{"compound": "Na3Mn2Cl8", "space_group": "C2/m", "method": "HSE06 hybrid DFT", "computed band gap [eV]": 0.0}
{"compound": "FrCuPaSe3", "space_group": "Cmcm", "method": "HSE06 hybrid DFT", "computed band gap [eV]": 2.3}
{"compound": "C3H9NO3S", "space_group": "P212121", "method": "HSE06 hybrid DFT", "computed band gap [eV]": 7.6}
{"compound": "Cs2RbGaF6", "space_group": "Fm-3m", "method": "HSE06 hybrid DFT", "computed band gap [eV]": 8.5}